rev-vdW-DF2 predicts that Mo(NH2)(HI) adsorbed on Mo/N-terminated β-Mo2N(001) has a nitrogen–hydrogen bond length in the adsorbate of 1.03 angstrom.